formula, system, theory, remark, thermochemical reaction threshold ΔE(0 K) [eV]
dissociative electron attachment to gas-phase CHF2CHF producing CHF2⁻ and CHF, "parent molecule: 1,2,2-trifluoroethyl radical", CCSD(T)//ωB97X-D3(BJ), not checked against measurements, 2.98
gas-phase dissociative electron attachment e⁻ + GaF3(OMe2) → GaF2(OMe2) + F⁻, -, ωB97M-V//ωB97X-D3(BJ), not checked against measurements, 2.20
gas-phase dissociative electron attachment e⁻ + SiMe2(OSiMe3)2 → CH3Si(O)(CH3)OSi(CH3)3⁻ + SiMe3, parent molecule: octamethyltrisiloxane, ωB97M-V//ωB97X-D3(BJ), not checked against measurements, 2.71
electron-induced dipolar dissociation of gaseous TaCl(OH) into TaCl⁺ and OH⁻, -, ωB97M-V//ωB97X-D3(BJ), not checked against measurements; a ground state's spin is unsure, 11.32
gas-phase dissociative ionization e⁻ + Si(CH2Ph)Cl3 → Si(CH2Ph)Cl2⁺ (rearranged) + Cl + 2 e⁻, -, PBE0-D3(BJ)//ωB97X-D3(BJ), not checked against measurements, 11.41
gas-phase ion-pair formation e⁻ + SiH2(NHtBu) → SiH2⁻ + NHtBu⁺ (rearranged) + e⁻, -, ωB97M-V//ωB97X-D3(BJ), not checked against measurements, 7.05
gas-phase DI process e⁻ + W(NH2)3 → 2e⁻ + W(NH2)2⁺ + NH2, -, r²SCAN-D4//ωB97X-D3(BJ), not checked against measurements, 10.41
dissociative ionization of gaseous PH2(SiH3) into PH(SiH3) + H⁺ + 2 e⁻ by electron impact, -, B2GP-PLYP-D3(BJ)//ωB97X-D3(BJ), not checked against measurements, 16.94